Ba5Sb4 (space group Cmce, no. 64) / r2SCAN+SOC (remark: The undoped crystal's own electrons and holes change the coefficient by 10 μV/K or more up to 10¹⁹ per cm³ at 600 K and up to 10²⁰ at 900 K, and the second set's often at heavier doping and lower temperature too. Those values hang on the gap, and on giving electrons and holes the same relaxation time. r2SCAN usually makes a gap too narrow. HSE06 gives these bands a gap of 0.69 eV) / S_undoped(300 K) 309 uV/K / S_undoped(600 K) 143 uV/K / S_undoped(900 K) 63 uV/K